TaRuSi (Cmcm)
functional: mBEEF
remark: doubtful: it includes the strain energy of another functional's geometry
formation enthalpy: -0.5 eV atom⁻¹

ordered HgMnS1.5Te0.5 (Pm)
functional: DFT-LDA
formation enthalpy: -0.2 eV atom⁻¹

LaNi2Si (R-3m)
functional: rSCAN
remark: doubtful: it includes the strain energy of another functional's geometry
formation enthalpy: -0.7 eV atom⁻¹

In2Y6Ga3Si (I4mm)
functional: TM
formation enthalpy: -0.6 eV atom⁻¹

MnIrTe (F-43m)
functional: RPA@PBEsol
remark: doubtful: it includes the strain energy of another functional's geometry
formation enthalpy: -0.2 eV atom⁻¹

Na3GaP2O8 (C2/m)
functional: MACE-MPA-0 (machine-learned potential)
formation enthalpy: -2.3 eV atom⁻¹

ordered Hg0.25Zn0.75Se0.25Te0.5S0.25 (Pm)
functional: DFT (PBEsol)
formation enthalpy: -0.4 eV atom⁻¹

MgCu2SiTe3Se (Cm)
functional: WC
remark: doubtful: it includes the strain energy of another functional's geometry
formation enthalpy: -0.3 eV atom⁻¹

Cu5Ga (Cmmm)
functional: DFT (PBEsol)
formation enthalpy: -0.1 eV atom⁻¹

PbCdS2 (Amm2)
functional: rev-vdW-DF2
formation enthalpy: -0.5 eV atom⁻¹

Na4AgI5 (Immm)
functional: HSE06 hybrid DFT
formation enthalpy: -1.3 eV atom⁻¹

Ti2Pt3 (C2/m)
functional: r2SCAN+D3(BJ)
remark: doubtful: it includes the strain energy of another functional's geometry
formation enthalpy: -1.0 eV atom⁻¹

Hf3BC3 (P4/mmm)
functional: r2SCAN meta-GGA
formation enthalpy: -0.9 eV atom⁻¹

Mn3FeNi2Ge2 (Fmmm)
functional: DFT (PBEsol)
formation enthalpy: -0.2 eV atom⁻¹

CuPt2Si (C2/m)
functional: r2SCAN meta-GGA
formation enthalpy: -0.4 eV atom⁻¹

ordered Mg0.4Cd0.6O (I4/mmm)
functional: DFT-LDA
remark: doubtful: it includes the strain energy of another functional's geometry
formation enthalpy: -2.0 eV atom⁻¹